- RbUAuTe3 (space group Cmcm), (110) surface, 4.2 Å film: DFT (r2SCAN) (remark: doubtful: it includes the strain energy of another functional's geometry) surface energy per unit area 0.45 J m-2
- intermetallic TiNbV4 (space group #216), W dopant on a Nb site (W(Nb)), 1 in 4: hybrid DFT (HSE06) ΔE_sub -0.45 eV
- intermetallic MnCo2 (space group #63), (010) facet, 12.7 Å film: DFT (PBEsol) (remark: doubtful) magnetic moment 0.38 μ_B/atom
- strontium rhodium cobalt silicide Sr2RhCoSi2 (space group #115): DFT (LDA) density of states within about 0.4 eV of the Fermi energy 0.572 states/eV per atom
- PtB (space group Fmmm): HSE12s density of states within about 0.4 eV of the Fermi energy 0.092 states/eV per atom
- B3C2Gd2 (space group #65): hybrid DFT (HSE06) density of states within about 0.2 eV of the Fermi energy 0.211 states/eV per atom, degree of spin polarisation around E_F 11.05 %, maximum local spin moment 7.057 μ_B
- Ba3F3N (space group #11): DFT (r2SCAN) effective mass of electrons 0.70 m_e
- Br6Cs2Ge (space group #225): OFR2 calculated E_g 1.21 eV
- Cs2SnBr4I2 (space group I4/mmm), (101) surface, 12.8 Å film: hybrid DFT (HSE06) average nearest-neighbor distance 2.946 Å, film thickness (nucleus to nucleus) 10.26 Å, minimum interatomic distance 2.625 Å
- indium bismuth selenide InBiSe2 (space group #160): HSEsol calculated E_g 0.79 eV
- intermetallic ScPtNiSn (space group #216): DFT (PBEsol) cell length a 6.373 Å
- intermetallic Mo5RuIrAl (space group #25), neutral Ir antisite on the Ru site (Ir(Ru)), 32-atom cell, from the pure elements: r2SCAN-L (remark: doubtful: it includes the strain energy of another functional's geometry) E_f -0.10 eV